According to r2SCAN+rVV10, a surface Mo atom (bonded to 10 Mo, and to N of the adsorbate; 0.1 Å above the adsorbate-free surface's top heavy atom; one of 2 alike) beside the adsorbed product of the step N2H4 → NHNH2* + H* (N2H4 dissociates at a bond to H) on adsorbate-free Mo(110) (adsorbed at an areal density of 0.89/nm²) (remark: the product may have lower forms) has a shortest bond length Mo-Mo of 2.64 Å, a longest bond length Mo-Mo of 3.19 Å and a bond length Mo-N (to the adsorbate) of 2.13 Å.

According to LAK on r2SCAN geometries, a Zn atom (bonded to 5 O; 2.49 Å from the defect) at interstitial H (charge +1; as a hydroxyl; nearest metals In at 2.3 Å, Zn at 2.5 Å, In at 2.6 Å, Zn at 3.0 Å and In at 3.1 Å) in amorphous phase of In-Ga-Zn-O with 2:1:3 cation stoichiometry (remark: such values missed their lab check; a learned potential made the glass) has a quadrupole coupling C_Q of ⁶⁷Zn of -17.7 MHz.

According to ωB97M-V//r2SCAN+rVV10, H2 adsorbed on Si(100)-(2×1), with one OH and one H on each dimer, and every OH on the same side of the row (coverage 0.85 per nm², intact) (remark: not checked against measurements) has an adsorption energy (negative if bound) of -0.09 eV.

At the r2SCAN+rVV10 level, the 180° domain wall on (10-10) in R3c LiNbO3 (the X wall, at +2% biaxial strain across the polar axis) shows a mean bond length of Li (inside a domain) of 2.173 Å, a mean bond length of Nb (inside a domain) of 2.009 Å, a mean bond length of Li (at the wall) of 2.197 Å, a mean bond length of Nb (at the wall) of 1.999 Å, a mean bond length of Li (at the moving wall's transition state) of 2.188 Å and a mean bond length of Nb (at the moving wall's transition state) of 1.995 Å.